## antiperovskite Ba3SnO (space group Pm-3m), S substituting for O, 1 in 8
PBEsol results
energy of substitution: 2.3 eV

## Zr3SSe4Te (space group P3m1), neutral Te-on-Se antisite (site 3 of 4), 36-atom cell, from the pure elements
r²SCAN+D3(BJ) results
defect formation energy: 0.8 eV

## Co9MoTa2 (space group P-3m1), (0001)-oriented surface, 6.2-Å-thick slab
PBEsol results
surface energy per unit area: 3.0 J/m2

## CsYSnCl6 (space group P312), (11-20) surface, 14.3 Å film
HSE06 results
conduction band minimum below the vacuum level: 2.3 eV

## SnY4Zn3 (space group R-3m), (10-10)-oriented surface, 5.8-Å-thick slab
r2SCAN results
electronic density of states near the Fermi level (within about 0.2 eV): 0.909 states/eV per atom

## AlAsIn2Sb2 (space group P1)
PBEsol results
strong-absorption edge at α = 10 × 10⁴ cm⁻¹: 1.423 eV
optical reflectance for 589 nm light: 42.92 %
optical constant k at λ = 589 nm: 1.714
n at 193 nm: 0.753
optical constant k at λ = 193 nm: 2.131

## MoS2Se2Ta (space group P2/m), atomically thin sheet, 2L
EV93 results
calculated bandgap: 0.0 eV

## As4In7PSb2 (space group P1), neutral As on the Sb site (site 1 of 2), 28-site supercell
LDA results
calculated energy of the lowest unoccupied state relative to the highest occupied state: 0.000 eV

## Ga6HfTi5 (space group Immm), neutral Ti on the Ga site (next to 4 Ga, 1 Hf and 7 Ti), 36-atom supercell, elemental reference states
r²SCAN+SOC results
remark: doubtful: it includes the strain energy of another functional's geometry
defect formation energy: 1.2 eV

## SrHfO3 (space group R-3), neutral Li interstitial, 30-atom cell
PBEsol results
calculated width of the largest electronic gap close to EF: 3.901 eV
calculated energy of the lowest unoccupied state relative to the highest occupied state: 0.000 eV
observed: undoped SrHfO3 (cubic perovskite, Pm-3m): band gap = 6.1 eV

## Al4Mo (space group I4/m), (100)-oriented surface, 9.8-Å-thick slab
r2SCAN results
electron work function: 4.7 eV

## BiSb5Se3Te6 (space group P3m1), neutral Se on the Te site (site 5 of 6), 45-site supercell
HSE06+D3(BJ) results
calculated width of the largest electronic gap close to EF: 0.529 eV
calculated energy of the lowest unoccupied state relative to the highest occupied state: 0.529 eV

## Ga2Se6Zn3 (space group R3), In-for-Zn substitution, 1 of 9 replaced
WC results
remark: doubtful: it includes the strain energy of another functional's geometry
energy of substitution: 1.2 eV

## CdO (space group Pm-3n), neutral vacant Cd site, 24-atom supercell, Cd-rich conditions
revTPSS results
defect formation energy: 4.6 eV

## AsP (space group R-3m), S-for-P substitution, 1 of 26 replaced
r²SCAN+D3(BJ) results
electronic density of states near the Fermi level (within about 0.4 eV): 0.177 states/eV per atom

## O4TaTi (space group P2/c)
PBEsol results
mean atomic volume: 11 A^3/atom